First-principles data

With DFT (r2SCAN), we obtain for a Be_{Hf} center in baddeleyite-type hafnium(IV) oxide (charge state -2, C1 symmetry) a mean distance from Be to 3 O neighbours (for the defect's Be) of 1.554 Å and a net spin moment of 0 μB.